Computed values

process CH$_{3}$C(O)OOH + SiH(OH)$_{3}$ → CH$_{3}$COOH + Si(OH)$_{4}$ in the aqueous phase, undissociated molecules at 1 mol/L in pure water, no explicit solvent; LC-ωPBE-D3(BJ)/SMD//B3LYP-D4 (remark: checked against only a few measurements); Δ$_{r}$G(25 °C) -451.0 kJ/mol
the aqueous reaction Si(CH3)(OSiH3)3 + H3PO4 → Si(CH3)(OSiH3)2(OP(O)(OH)2) + SiH3(OH), undissociated molecules at 1 mol/L in pure water, no explicit solvent; r²SCAN-D4/SMD//B3LYP-D4 (remark: checked against only a few measurements); Δ$_{r}$G(25 °C) 9.4 kJ/mol